First-principles data

r2SCAN run on Ag9Ge2O8I (space group No. 12) finished: distance between the nearest germanium and oxygen atoms = 1.76 Å, distance between the nearest silver and oxygen atoms = 2.14 Å, distance between the nearest silver and iodine atoms = 3.38 Å
r2SCAN+rVV10 run on La6Ge2NS (space group No. 14) finished: distance between the nearest lanthanum and nitrogen atoms = 2.56 Å, distance between the nearest lanthanum and sulfur atoms = 2.91 Å, distance between the nearest lanthanum and germanium atoms = 3.10 Å
r2SCAN+rVV10 run on C4H12O3Si (space group No. 14) finished: distance between the nearest hydrogen and oxygen atoms = 0.98 Å, distance between the nearest hydrogen and carbon atoms = 1.09 Å, distance between the nearest silicon and carbon atoms = 1.86 Å
r2SCAN run on Mn5Ga2Si (space group I4/mmm) finished: minimum Mn–Mn interatomic distance = 2.58 Å, distance between the nearest manganese and silicon atoms = 2.58 Å, distance between the nearest manganese and gallium atoms = 2.64 Å
r2SCAN run on IrAgF6 (space group No. 12) finished: distance between the nearest iridium and fluorine atoms = 1.87 Å, distance between the nearest silver and fluorine atoms = 2.32 Å
r2SCAN+rVV10 run on K2CuBr4 (space group P4/mmm) finished: distance between the nearest copper and bromine atoms = 2.42 Å, distance between the nearest potassium and bromine atoms = 3.36 Å
r2SCAN run on BiInNi6 (space group No. 123) finished: distance between the nearest nickel and indium atoms = 2.62 Å, minimum Ni–Ni interatomic distance = 2.62 Å, distance between the nearest nickel and bismuth atoms = 2.64 Å
r2SCAN+rVV10 run on C22H22O4 (space group No. 2) finished: distance between the nearest carbon and hydrogen atoms = 1.08 Å, distance between the nearest carbon and oxygen atoms = 1.22 Å, minimum C–C interatomic distance = 1.35 Å
r2SCAN+U run on CrSrRbF6 (space group No. 74) finished: distance between the nearest chromium and fluorine atoms = 1.89 Å, distance between the nearest strontium and fluorine atoms = 2.36 Å, distance between the nearest rubidium and fluorine atoms = 2.84 Å
r2SCAN run on Zr2IrGa2 (space group P4/mnc) finished: minimum Ga–Ga interatomic distance = 2.50 Å, distance between the nearest iridium and gallium atoms = 2.61 Å, distance between the nearest zirconium and gallium atoms = 2.70 Å
r2SCAN run on La3Co4Sn4 (space group I-43m) finished: distance between the nearest cobalt and tin atoms = 2.52 Å, distance between the nearest lanthanum and tin atoms = 3.25 Å
r2SCAN+rVV10 run on C24H34Cl2N4NiO4P2S4 (space group No. 2) finished: distance between the nearest carbon and sulfur atoms = 1.72 Å, distance between the nearest carbon and chlorine atoms = 1.74 Å, distance between the nearest nitrogen and nickel atoms = 1.89 Å, distance between the nearest phosphorus and sulfur atoms = 1.94 Å